First-principles data

crystal	symmetry	system	functional	remark	result
chalcopyrite zinc tin antimonide	-	(110) in-plane biaxial strain of +0.75%	GGA-PBEsol	-	strain-induced change in total energy 0.937 meV/atom; half-trace of the in-plane stress tensor (compression negative) 0.674 GPa
Sr4SiGeO8	F222	+2.25% shear strain between [100] and [001]	rigid-ion Morse (force field)	-	strain-induced change in total energy 0.652 meV/atom; shear stress 0.574 GPa
orthorhombic zinc germanium dinitride	-	(001) in-plane biaxial strain of +1.5%	MACE-MPA-0 (machine-learned potential)	-	strain-induced change in total energy 6.280 meV/atom; half-trace of the in-plane stress tensor (compression negative) 5.503 GPa
rhombohedral Cu3TaS3Te	R3m	sheared by +1.12% between the [0001] and [1-100] axes	r²SCAN	-	strain-induced change in total energy 0.287 meV/atom; shear stress 0.372 GPa
L12 FePd3	Pm-3m	+4.5% biaxial strain parallel to (110), zero out-of-plane strain	MEAM (force field)	-	strain-induced change in total energy 59.57 meV/atom; half-trace of the in-plane stress tensor (compression negative) 13.08 GPa
rhombohedral ordered Mg0.5Zn0.5O	R-3m	under uniaxial strain of +1.6% in the [0001] direction	MACE-MPA-0 (machine-learned potential)	-	strain-induced change in total energy 2.050 meV/atom; uniaxial stress (tension positive) 4.146 GPa
monoclinic PtAu2	C2/m	under uniaxial strain of -1.2% in the [100] direction	r²SCAN	doubtful	strain-induced change in total energy 0.542 meV/atom
InGa2AlAs4	Pmm2	-0.8% biaxial strain in the (001) plane	GGA-PBEsol	-	strain-induced change in total energy 0.980 meV/atom; half-trace of the in-plane stress tensor (compression negative) -0.826 GPa
trigonal GeSi2	P3m1	under uniaxial strain of +2.4% in the [0001] direction	GGA-PBEsol	-	strain-induced change in total energy 6.129 meV/atom; uniaxial stress (tension positive) 3.914 GPa
orthorhombic dimagnesium tricarbide	Pnnm	(001) in-plane biaxial strain of -1.2%	GGA-PBEsol	-	strain-induced change in total energy 2.246 meV/atom; half-trace of the in-plane stress tensor (compression negative) -2.339 GPa
monoclinic BaSrMgB2S6	Cm	(100) in-plane biaxial strain of -2%	r²SCAN	-	strain-induced change in total energy 6.444 meV/atom; half-trace of the in-plane stress tensor (compression negative) -2.430 GPa
tetragonal ordered Mg0.2Zn0.8Se	I-4m2	(001) in-plane biaxial strain of -4.5%	DFT-LDA	-	strain-induced change in total energy 20.55 meV/atom; half-trace of the in-plane stress tensor (compression negative) -3.461 GPa